Compound; Space group; Functional; Result
F5 K2 Na1 O1 Sn1; I4mm, no. 107; DFT-HSE06; "D_calc 3.433 g/cc; mean nearest-neighbour distance 2.201 Å; unit cell dimension a 6.021 Å; unit-cell parameter c 8.832 Å; mean first-shell distance ⟨R⟩ for the Sn site 1.887 Å"
S8 Sn1 V2 W1; P2/m, no. 10; rVV10; "D_calc 4.633 g/cc; mean nearest-neighbour distance 2.434 Å; unit cell dimension a 6.052 Å; lattice parameter b 3.410 Å; unit-cell parameter c 11.48 Å; angle between the a and c axes of the conventional cell 90.48 °"
Al5 Co1 Ni1 Ta1; Pmm2, no. 25; DFT-r2SCAN; "D_calc 6.519 g/cc; mean nearest-neighbour distance 2.564 Å; unit cell dimension a 3.599 Å; lattice parameter b 3.795 Å; unit-cell parameter c 8.083 Å; average of the 12 shortest interatomic distances from the Co site 2.642 Å"
Ni2CoPb; F-43m; DFT-PBEsol; "D_calc 12.11 g/cc; mean nearest-neighbour distance 2.575 Å; unit cell dimension a 5.948 Å; average of the 8 shortest interatomic distances from the Pb site 2.575 Å"
Al6N5P; R3; DFT-HSE06; "D_calc 3.111 g/cc; mean nearest-neighbour distance 1.934 Å; unit cell dimension a 5.590 Å; unit-cell parameter c 15.56 Å; average of the 4 shortest interatomic distances from the P site 2.228 Å"
Br1 N1 Sn1; R3̄m, no. 166; r2SCAN+D3(BJ); "D_calc 6.250 g/cc; mean nearest-neighbour distance 2.392 Å; unit cell dimension a 3.583 Å; unit-cell parameter c 30.49 Å; average of the 4 shortest interatomic distances from the Sn site 2.180 Å"
C₁₀H₄As₂S₂; P2₁/c, no. 14; r2SCAN+D3(BJ); "D_calc 2.520 g/cc; mean nearest-neighbour distance 1.354 Å; unit cell dimension a 3.156 Å; lattice parameter b 9.225 Å; unit-cell parameter c 15.38 Å; angle between the a and c axes of the conventional cell 95.67 °"
Sr2RuPd3Ga4; P-4m2; DFT-r2SCAN; "D_calc 7.386 g/cc; mean nearest-neighbour distance 2.686 Å; unit cell dimension a 4.360 Å; unit-cell parameter c 10.34 Å; average of the 4 shortest interatomic distances from the Ru site 2.502 Å"
Cu1 La2 Pd1 Si4; Amm2, no. 38; DFT-r2SCAN; "D_calc 6.051 g/cc; mean nearest-neighbour distance 2.603 Å; unit cell dimension a 4.167 Å; lattice parameter b 4.314 Å; unit-cell parameter c 17.11 Å; average of the 5 shortest interatomic distances from the Pd site 2.448 Å"
Bi1 S3 Sc4; I4/mmm, no. 139; DFT-r2SCAN; "D_calc 4.943 g/cc; mean nearest-neighbour distance 2.639 Å; unit cell dimension a 5.483 Å; unit-cell parameter c 10.84 Å; average of the 6 shortest interatomic distances from the Bi site 2.798 Å"
Ca2 Fe1 P2 Ru3 Si2; Iba2, no. 45; DFT-r2SCAN; "D_calc 5.807 g/cc; mean nearest-neighbour distance 2.439 Å; unit cell dimension a 5.742 Å; lattice parameter b 11.48 Å; unit-cell parameter c 9.673 Å"
Al5 As2 Sb3; R3̄m, no. 166; DFT-r2SCAN; "D_calc 5.063 g/cc; mean nearest-neighbour distance 2.723 Å; unit cell dimension a 3.845 Å; unit-cell parameter c 49.95 Å; average of the 6 shortest interatomic distances from the Al site 2.779 Å"